Within PBEsol, Fe2CoNiB4 (space group Pm) is found to have a magnetic moment of 0.13 μB per atom.